Computed values

* (20-21)-oriented SnGaTi6 surface in No. 187: DFT (PBEsol) γ_surf 1.92 J m⁻²
* Ba24Sr11GaO36 in Pm, (021) surface: r2SCAN meta-GGA γ_surf 0.59 J m⁻²
* (13-3)-oriented beta-TiLi2O3 surface in No. 15: r²SCAN+rVV10 γ_surf 1.04 J m⁻²
* (201)-oriented Pt2LuSi surface in No. 62: r2SCAN meta-GGA γ_surf 1.58 J m⁻²
* (211)-oriented L12 Ir3Ta surface in No. 221: r2SCAN meta-GGA γ_surf 3.44 J m⁻²
* (111)-oriented ScSbO4 surface in No. 60: r²SCAN+rVV10 γ_surf 1.27 J m⁻²
* (001)-oriented Cr2W surface in No. 139: r2SCAN meta-GGA γ_surf 2.81 J m⁻²
* Ti2CN in P4/mmm, (110) surface: r2SCAN meta-GGA γ_surf 1.56 J m⁻²
* (100)-oriented Al2AuZr surface in No. 123: r2SCAN meta-GGA γ_surf 1.74 J m⁻²
* (113)-oriented CuZrGe2 surface in No. 129: r2SCAN meta-GGA γ_surf 1.52 J m⁻²
* (10-2)-oriented Bi3AsS3 surface in No. 11: r²SCAN+rVV10 (remark: perhaps lowered by a distortion) γ_surf 0.32 J m⁻²
* (0001)-oriented Be2MgAs2 surface in No. 164: r²SCAN+rVV10 γ_surf 0.63 J m⁻²
* Tb5HgSe4 in I4/m, (100) surface: r²SCAN+rVV10 γ_surf 1.06 J m⁻²
* (213)-oriented Ir2TaMg surface in No. 139: r2SCAN meta-GGA γ_surf 2.31 J m⁻²
* (11-20)-oriented TiLaGe3 surface in No. 194: r2SCAN meta-GGA γ_surf 1.23 J m⁻²
* (21-30)-oriented Sn2Al3CuEr3 surface in No. 189: r2SCAN meta-GGA γ_surf 1.11 J m⁻²
* (110)-oriented GaHf2 surface in No. 140: r2SCAN meta-GGA γ_surf 2.22 J m⁻²
* BaPd2S4 in P21/m, (100) surface: r2SCAN meta-GGA γ_surf 0.70 J m⁻²
* (111)-oriented ε-Ti2N surface in No. 136: DFT (PBEsol) γ_surf 2.63 J m⁻²
* (041)-oriented Zn2PtTi surface in No. 63: r2SCAN meta-GGA γ_surf 1.48 J m⁻²
* (011)-oriented W2Si surface in No. 70: DFT (PBEsol) γ_surf 2.88 J m⁻²
* (0001)-oriented PdMgGd surface in No. 189: r2SCAN meta-GGA γ_surf 1.10 J m⁻²
* (11-20)-oriented Al3ZnZr2 surface in No. 166: r2SCAN meta-GGA γ_surf 1.90 J m⁻²
* (11-20)-oriented AuPd2Te6 surface in No. 162: r²SCAN+rVV10 γ_surf 0.47 J m⁻²
* (10-1)-oriented Al8In3WSb12 surface in No. 1: r²SCAN+rVV10 γ_surf 0.70 J m⁻²
* (210)-oriented NiFe3As4 surface in No. 6: r²SCAN+rVV10 γ_surf 1.23 J m⁻²
* (331)-oriented Zn16Cu7Hf6 surface in No. 225: r²SCAN+rVV10 γ_surf 2.04 J m⁻²
* AgHg2GaSe4 in I-42m, (101) surface: r²SCAN+rVV10 (remark: perhaps lowered by a distortion) γ_surf 0.36 J m⁻²
* LiNiAsO4 in Imma, (121) surface: r2SCAN meta-GGA γ_surf 1.19 J m⁻²
* (01-12)-oriented GdLiTe2 surface in No. 156: r2SCAN meta-GGA γ_surf 0.35 J m⁻²
* (111)-oriented MgCa3Se4 surface in No. 123: r²SCAN+rVV10 γ_surf 0.64 J m⁻²
* (21-30)-oriented In3Ni2Sc3 surface in No. 189, no spin: r2SCAN meta-GGA γ_surf 1.39 J m⁻²